single ruthenium adatom at the B-type step edge, with its triangular microfacet, on rhenium (0001) by DFT-PBEsol (remark: the same calculation in r2SCAN+rVV10 missed its lab check on metal adatoms) → adsorption energy at the step foot, relative to the free atom (negative = bound) -7.439 eV